Computed values

Calculations on S at the Ir(111)/α-Al2O3(0001) coincidence interface with Al-terminated α-Al2O3 (solute on the most open Ir site, one per 0.77 nm², 3:1 cell match, 30° rotation, Al2O3 strain -1.1% and -1.1%) with r²SCAN (remark: not checked against measurements; an idealized interface, with no sites tried inside the Al2O3; the cell's two interfaces act on each other across the thin layer) yield a segregation energy from substitutional solution in bulk iridium (negative when the solute is bound) of -1.48 eV.
With r2SCAN-D4//PBE0-D3(BJ), we obtain for the gas-phase reaction ZnH2 + H2S → ZnH(SH) + H2 (remark: not checked against measurements) a reaction enthalpy change, ΔH_rxn (298 K) of -88.5 kJ mol⁻¹.
Calculations on the aqueous oxidation of the Si-H bond of Si(OSiH3)3-H (a cluster model of silicon's native oxide) by H2O2 with HCl (3 further explicit waters, etchant at 1 mol/L, its parts already together, multistep oxidation) with PBE0-D3(BJ)/SMD//B3LYP-D4 (remark: this method missed its lab check; the change with temperature is unreliable) yield a base-10 logarithm of the per-bond Eyring rate in s⁻¹ at 80 °C and a pre-associated etchant concentration of 1 mol L⁻¹ of -5.4.
With PBE0-D3(BJ)//ωB97X-D3(BJ), we obtain for the gas-phase dissociative ionization e⁻ + V(NMe2)4 → V(NMe2)3 + NMe2⁺ + 2 e⁻ (remark: not checked against measurements; a ground state's spin is unsure; the ion is taken intact, though it has a lower isomer) a thermodynamic threshold energy at 0 K of 11.57 eV.
Calculations on fcc Li with LAK (remark: not checked against measurements) yield a total Fermi surface area, summed over both spins of 31.7 Å⁻², a Fermi velocity averaged over the Fermi surface of 9.68 ×10⁵ m/s and a g(E_F), electronic density of states per atom at the Fermi level of 0.461 states/(eV atom).
With r2SCAN with semicore states, we obtain for an O atom (bonded to 1 In and 2 Ga at 1.81 to 2.19 Å) in amorphous indium gallium oxide with an atomic In:Ga ratio of 1:1 (no defects, quench #3) (remark: such values missed their lab check; a learned potential made the glass) a nuclear quadrupole coupling constant C_Q of ¹⁷O of 5.18 MHz.
With r²SCAN, we obtain for an α-In2Se3-type monolayer of Ga2Se3 (at +2% biaxial strain, in a form that is polar, but stacked as AbBaC, on the polar form's lattice) (remark: not checked against measurements) an energy relative to the polar phase of 4.49 meV per 5-atom cell.
Calculations on a Zn atom (bonded to 5 O; to 4 O without the defect; 3.78 Å from the defect) at interstitial H (charge -1; as H on metal; nearest metals Ga at 1.6 Å, Zn at 2.1 Å, In at 3.1 Å, Zn at 3.2 Å and In at 3.3 Å) in non-crystalline In–Ga–Zn oxide with [In]:[Ga]:[Zn] = 3:1:2 with LAK on r2SCAN geometries (remark: such values missed their lab check; a learned potential made the glass; usually not the lowest form at this charge; includes a lasting rearrangement of the glass) yield a QCC C_Q for Zn-67 of 24.0 MHz.
Calculations on a free-standing brookite TiO2 nanosheet with (001) faces and 6 cation layers (top and bottom surfaces each with 1 NH3 added per 50 Å², Miller indices of the 9.2 × 5.4 × 5.1 Å cell) with r2SCAN on r2SCAN+rVV10 geometries (remark: not checked against measurements; these methods wrongly put other TiO2 phases below rutile) yield a total energy referenced to the bulk P42/mnm rutile phase and isolated NH3 molecules (T = 0 K) of 185.0 meV per cation and an energy of the parent bulk crystal relative to bulk rutile (P42/mnm) of -28.7 meV per cation.
With r2SCAN+rVV10//rev-vdW-DF2, we obtain for F atom transfer from adsorbed SiH3F to the Si-terminated Mo5Si3(110) surface, leaving SiH3* (remark: the same calculation in rev-vdW-DF2 missed its lab check; it probably has a faster way to split) an activation energy from the adsorbed reactant of 1.32 eV and a transition-state energy relative to the gas-phase reactant of -0.09 eV.
With ωB97X-D3(BJ), we obtain for gaseous ZrH3(SH) (name: trihydrido(sulfanyl)zirconium) a stockholder (Hirshfeld) charge on Zr of 0.65 e, a Hirshfeld charge q per single-atom H ligand on the central Zr of -0.18 e and a total Hirshfeld charge of the mercapto group of -0.11 e.
With rev-vdW-DF2, we obtain for PCl3 adsorbed on bare Rh(111) (coverage 1.01 per nm², intact) (remark: at best metastable, as a reacted form is lower in r2SCAN+rVV10) a closest bonding distance of adsorbate P to surface Rh of 2.13 angstrom.
With LAK ΔSCF on r2SCAN geometries, we obtain for an O atom (neighbours Zn at 1.92 Å (which has 5 O), Zn at 1.93 Å (4 O), Zn at 1.95 Å (4 O), Zn at 2.06 Å (5 O)) in amorphous indium zinc oxide with an atomic In:Zn ratio of 1:5 (no defects, quench #1) (remark: not checked against measurements; a learned potential made the glass) an O 1s XPS binding energy shift vs. the mean over O atoms in the defect-free film of -0.56 eV.
Calculations on an O atom (bonded to 2 In and 2 Zn; 3.02 Å from the defect) at an O vacancy holding one H (charge -1; as H on metal; the missing O was bonded to 1 In, 1 Ga and 1 Zn; nearest metals Ga at 1.8 Å, Zn at 2.0 Å, In at 2.5 Å, Zn at 3.0 Å and Zn at 3.3 Å) in non-crystalline In–Ga–Zn oxide with [In]:[Ga]:[Zn] = 2:1:2 with HSE06 on r2SCAN geometries (remark: such values missed their lab check; a learned potential made the glass; it may ionize in a larger cell; metals trap two of the electrons, and in HSE06 such forms are almost never as stable as charge +1; includes a lasting rearrangement of the glass) yield a nuclear quadrupole coupling constant C_Q of ¹⁷O of 2.84 MHz.
With RPBE//r2SCAN+rVV10, we obtain for the reaction In* + F* + SiBr4(g) → InBr* + SiFBr3(g) at a top In atom (originally bonded to 3 O and 3 F) on fluorinated (111) surface of cubic bixbyite In2O3, 3.4 F atoms/nm² (periodic surface cell, 1.78 nm² in area) (remark: not checked against measurements) a ΔE_uptake of the ligand of -0.77 eV.
With r2SCAN+rVV10, we obtain for the reaction N-H* + N-Hf(NMe2)3* → (N)2Hf(NMe2)2* + HNMe2 (later ligand exchange; following N-H* + Hf(NMe2)4 → N-Hf(NMe2)3* + HNMe2; the grafted Hf is bonded to one NH and one NH2 of the surface) on (0001) surface of β-Si3N4 covered by 6.0 NH2 and 6.0 NH per nm² (slab model with a 1.50 nm² lateral cell) (remark: this method missed its lab check on barriers) a forward activation energy of 0.65 eV, a backward barrier from the adsorbed products of 0.66 eV and an overall energy barrier including desorption (largest rise from any state to a later one) of 0.79 eV.